Computed values

crystal	system	method	remark	result
bare Nb(110)	ordered monolayer of the thiol C6H6S (R-SH → RS* + ½ H2, R = phenyl), 3.72 molecules per nm², 2 per cell	BEEF-vdW on rev-vdW-DF2 geometries	not checked against measurements; a ring has leant over, and binds through its carbons	ΔE_rxn per molecule (vs uncoated surface + gas, negative if favourable) -2.58 eV
the gas-phase protolysis SiHCl2F + HF → SiHClF2 + HCl	-	PW6B95-D3(BJ)//ωB97X-D3(BJ)	the same calculation in ωB97M-V missed its lab check on activation energies	Δ‡H at 298 K (singlet PES, referenced to separated reactants) 98.0 kJ/mol
transition state in the aqueous cleavage of the In-O bond of In(OH)2(H2O)-OSn(OH)3 (a cluster model of an oxide of In, Ga, Zn or Sn, such as IGZO or ITO) by OH⁻	3 further explicit waters, etchant at 1 mol/L, hydrolysis; at this point: In-O breaks and H transfer	B3LYP-D4/C-PCM	-	In–O distance to the leaving group 3.053 Å; magnitude of the unstable-mode frequency 45 1/cm
dissociation of adsorbed PF3 into adsorbed PF2 and F on Pt(111)	-	harmonic transition-state theory on r2SCAN+rVV10//rev-vdW-DF2	the same calculation in rev-vdW-DF2 missed its lab check on barriers	log10 of the forward rate constant in s⁻¹ at 200 °C -1.9; log10 of the forward rate constant in s⁻¹ at 300 °C 0.7; log10 of the forward rate constant in s⁻¹ at 400 °C 2.5; log10 of the reverse rate coefficient in s⁻¹ per surface site at 300 °C, for unit coverages of the reacting species 8.6; log10 of the reactive uptake coefficient per gas-surface collision at T = 300 °C 0.0